Computed values

Rb2VI4Cl2 in C2/m by r²SCAN+U+rVV10 -> theoretical minimum vertical gap between the valence and conduction bands 0.31 eV
Al2O3 in I4/m by r²SCAN -> theoretical minimum vertical gap between the valence and conduction bands 5.10 eV [experiment: Al2O3 (sapphire, R-3c): band gap 9.0 eV]